DFT results

glassy TiSi2O6, one Ar atom, at one cell's bottleneck, in a ring of 2 Ti, 4 Si and 6 O atoms, centred 1.86 Å from the nearest atom of the undisturbed glass, closest contact Ar to O 2.66 Å by r2SCAN+rVV10 (remark: not checked against measurements; a learned potential made the glass) -> barrier to permeation (highest point of the easiest path through the glass, relative to the free gas) 1.30 eV, barrier to diffusion (highest point of the easiest path through the glass, relative to the lowest site) 1.57 eV, zero-point correction to the barrier to permeation 0.03 eV
glassy GeO2, one N2 molecule, at one cell's bottleneck, in a ring of 7 Ge and 7 O atoms, centred 2.2 Å from the nearest atom of the undisturbed glass, closest contact N to O 2.55 Å by r2SCAN+rVV10 (remark: not checked against measurements; a learned potential made the glass) -> barrier to permeation (highest point of the easiest path through the glass, relative to the free gas) 0.63 eV, barrier to diffusion (highest point of the easiest path through the glass, relative to the lowest site) 0.89 eV, zero-point correction to the barrier to permeation 0.05 eV
amorphous GeSe2, one He atom by r2SCAN on r2SCAN+rVV10 geometries (remark: not checked against measurements; a learned potential made the glass) -> barrier to permeation (highest point of the easiest path through the glass, relative to the free gas, median over 5 cells) 0.32 eV, barrier to diffusion (highest point of the easiest path through the glass, relative to the lowest site, median over 5 cells) 0.31 eV
glassy As2Se3, one H2 molecule, at one cell's bottleneck, centred 2.2 Å from the nearest atom of the undisturbed glass, closest contact H to Se 2.59 Å by r2SCAN on r2SCAN+rVV10 geometries (remark: not checked against measurements; a learned potential made the glass; a lower path may be missing) -> barrier to permeation (highest point of the easiest path through the glass, relative to the free gas) 0.63 eV, barrier to diffusion (highest point of the easiest path through the glass, relative to the lowest site) 0.61 eV
glassy Y2Si2O7, one H2 molecule, at one cell's bottleneck, in a ring of 3 Y, 1 Si and 4 O atoms, centred 1.6 Å from the nearest atom of the undisturbed glass, closest contact H to O 1.75 Å by r2SCAN on r2SCAN+rVV10 geometries (remark: not checked against measurements; a learned potential made the glass; a lower path may be missing) -> barrier to permeation (highest point of the easiest path through the glass, relative to the free gas) 1.53 eV, barrier to diffusion (highest point of the easiest path through the glass, relative to the lowest site) 1.63 eV
a-SiOₓ (x = 1.75, Si40O70 model), one NH3 molecule, at one cell's bottleneck, in a ring of 8 Si and 8 O atoms, centred 2.12 Å from the nearest atom of the undisturbed glass, closest contact H to O 2.26 Å by rev-vdW-DF2 on r2SCAN+rVV10 geometries (remark: not checked against measurements; the glass is a bond-switching model) -> barrier to permeation (highest point of the easiest path through the glass, relative to the free gas) 0.75 eV, barrier to diffusion (highest point of the easiest path through the glass, relative to the lowest site) 1.42 eV